Q: What does r2SCAN give for Al1 Be2 Ni2 (space group I4/mmm)?
A: The volume is 10.4 Å³ per atom.

Q: What does r2SCAN give for Cs1 Mg4 Sb2 Sn1 (space group P4/mmm) (wavelength: 633, thickness: 10)?
A: The chroma C* is 18, the share of sunlight that a flat surface absorbs is 70 %, the share of daylight that a film 10 nm thick passes is 76 % and the width of the hyperbolic range of photon energy is 0.00 eV.

Q: What does r2SCAN+D4 give for iodine trichloride (space group P-1)?
A: The formation energy is -0.33 eV per atom.
Experimentally, it has a formation enthalpy of -88.5 kJ/mol (298 K).

Task: estimate the r2SCAN result for Ba6 Pd1 Pt1 (space group R-3).
Answer: volume 50.6 Å³ per atom

Q: What does r2SCAN+rVV10 give for Cd1 I6 Mg1 Rb2 (space group Fm-3m)?
A: The density-of-states mass of the electrons is 0.19 mₑ, the electron mass in the lightest direction is 0.20 mₑ, the electron mass in the heaviest direction is 0.20 mₑ, the electrons' distance to the next band at their edge is 3.18 eV, the density-of-states mass of the holes is 4.62 mₑ and the hole mass in the lightest direction is 1.12 mₑ.

Q: What does r2SCAN+rVV10 give for RbSb (space group P212121)?
A: The calculated band gap is 0.84 eV.
In the lab, it shows a band gap of 0.88 eV.

Q: What does PBE give for Bi2 Pd2 Sr1 (space group P4/nmm)?
A: The density is 9.07 g/cm³, the energy above competing phases is 5 meV/atom, the cohesive energy is 3.41 eV/atom and the states at Fermi level is 0.50 per eV per atom.

Task: estimate the r2SCAN+rVV10 result for Cu2 Hf1 Mn1 S4 (space group Pm).
Answer: calculated band gap 0.27 eV

Task: estimate the r2SCAN with independent particles and HSE06's gap, where absorption reaches 1 per μm result for F23 Hg6 Na3 Sn4 (space group P1) (remark: by direct transitions alone, 0.19 eV above the indirect gap).
Answer: photon energy at which absorption reaches 1 per μm 3.27 eV

Task: estimate the r2SCAN result for Pb2(BO3)F (space group R3).
Answer: calculated band gap 3.49 eV

Task: estimate the r2SCAN result for B4 Mn2 Sc1 (space group Immm).
Answer: formation energy -0.59 eV per atom

Q: What does r2SCAN give for Cd1 Zn1 (space group Pnma)?
A: The density is 7.95 g/cm³, the cohesive energy is 1.19 eV/atom and the states at Fermi level is 0.216 per eV per atom.

Q: What does r2SCAN give for Ca1 N3 Ti2 (space group Immm)?
A: The density is 4.15 g/cm³, the energy above competing phases is 28 meV/atom, the cohesive energy is 6.02 eV/atom and the states at Fermi level is 0.42 per eV per atom.

Task: estimate the r2SCAN, from the Fermi surface result for C15 HfV2.
Answer: mean plasma frequency 3.36 eV

Task: estimate the phonons alone in PBEsol, at 300 K result for Al1 Li2 Mg1 (space group F-43m).
Answer: mean free path of electrons at 300 K 16.1 nm

Task: estimate the PBEsol result for H3 Na1 Rh1 (space group Pm-3m).
Answer: resistivity at 300 K of a square wire 8 nm wide 4.4 μΩ cm

Q: What does r2SCAN give for MnNi3N (space group Pm-3m)?
A: The formation energy is -0.14 eV per atom.

Q: What does r2SCAN give for Se1 Te1 W1 (space group Pnma)?
A: The static dielectric constant is 12.4.

Task: estimate the PBEsol with the coupling to phonons result for Au1 H2 Pd2 (space group I4/mmm).
Answer: Sommerfeld coefficient γ 4.52 mJ/(mol K²)

Q: What does r2SCAN give for Ir1 Lu2 Si1 Te1 (space group P6_3/mmc)?
A: The volume is 22.6 Å³ per atom.

Task: estimate the HSE06 result for Rb2ZnSn (space group Cmcm).
Answer: net magnetic moment 0.00 μB per atom

Task: estimate the HSE06 result for Hf1 Pt1 S2 Se2 (space group P2/m).
Answer: calculated band gap 1.19 eV

Task: estimate the G0W0@r2SCAN result for Cd1 N3 O6 Rb1 (space group R3).
Answer: least direct gap by G0W0 from r2SCAN 5.68 eV and excess of the least direct gap over the band gap by G0W0 from r2SCAN 0.00 eV

Q: What does r2SCAN give for H4 Pt1 Th2 (space group I4/mcm)?
A: The net magnetic moment is 0.00 μB per atom.

Q: What does optB86b-vdW give for CHAsO (space group Cmc21)?
A: The formation energy is -0.10 eV per atom.

Q: What does r2SCAN give for Ba4Ti3GeO12 (space group R3m)?
A: The electronic permittivity by r2SCAN is 5.31.

Q: What does HSE06 give for BaAg2GeS4 (space group I222)?
A: The calculated least direct gap is 1.74 eV.

Task: estimate the r2SCAN result for HfRhSb (space group P63mc).
Answer: volume 19.6 Å³ per atom

Task: estimate the Boltzmann equation in PBEsol result for lithium niobate-type magnesium titanate (temperature: 300).
Answer: mean lattice thermal conductivity at 300 K by the Boltzmann equation in PBEsol 11.24 W/(m K)
Experimentally, MgTiO3 (R-3) has a thermal conductivity of 6.7 W/(m K) (ceramic, 298 K, 1.7% porosity).

Q: What does r2SCAN give for Li4Cd5As5 (space group R3m)?
A: The root-mean-square Fermi velocity is 4.13 10⁵ m/s and the ratio of the middle to the lowest plasma frequency is 1.2.

Q: What does r2SCAN give for In1 O4 Rb2 Sc1 (space group Pmma)?
A: The volume is 15.1 Å³ per atom.

Q: What does r2SCAN give for Ga1 In1 O3 (space group R3c)?
A: The hole mass in the heaviest direction is 2.49 mₑ, the holes' distance to the next band at their edge is 0.22 eV, the least vertical distance from the electrons' band to the next, near its edge is 3.36 eV and the holes' least distance to the next band, among the states near their edge is 0.00 eV.